First-principles data

crystal & system & functional & remark & distance from the W solute to the nearest Mo atom [Å] & Bader charge of the tungsten solute [e] & Voronoi volume of the W solute [Å3] \\
\hline
W at the Σ5 (310)[001] symmetric tilt grain boundary in bcc Mo & most stable site, one solute atom per 0.78 nm² & DFT-r2SCAN & - & 2.64 & -0.16 & 15.6 \\
W at the coincidence interface of Mo(110) with bcc Ta(110) & most stable site, one solute atom per 0.63 nm², matched at 9:8 surface cells, rotated by 19.5°, Ta strained by 1.1% and 1.1% & DFT-r2SCAN & an idealized interface, with no sites tried inside the Ta; an atom of the conductor has entered the other material & 2.71 & -0.17 & 15.6 \\